DFT results

Compound, Space group, Case, Theory, Result, observed
Ru8Pt, I4/mmm, -, GGA-PBEsol, volume per atom 13.5 Å3/atom, -
MnNiF6, R-3, -, vdW-DF2, net magnetization 0.62 μB/atom, "saturation moment per atom = 0.569 μB (LiSbF6 type, 4.2 K, magnetization vs 1/H)"
V3HfO6, R-3, "(0001) plane strained biaxially by -2.4%, remaining dimensions unchanged", HSE06, nearest-neighbor distance averaged over all atoms 1.876 Å; min. V–1NN distance 1.838 Å; longest center-to-vertex distance in the V coordination polyhedron 2.175 Å, -
TaWIr3Co3, Amm2, -, HSE06, calculated E_g 0.00 eV, -